Simulation summary

crystal; space group; method; result
InCrSbF6; #1; r²SCAN+U+rVV10; "other spins edge below the valence band top 0.72 eV; other spins edge above the conduction band bottom 0.06 eV"
C2H6ClN5; #19; r²SCAN+rVV10; distance to the next valence band 0.00 eV